Computed values

BMe3 adsorbed on bare TiN(100), coverage 0.86 per nm², intact; r2SCAN+rVV10; closest bonding distance of adsorbate C to surface Ti 2.46 angstrom; closest bonding distance of adsorbate B to surface N 1.69 angstrom; largest B-C bond length change, adsorbed minus free molecule 0.106 angstrom; largest C-H bond length change, adsorbed minus free molecule 0.018 angstrom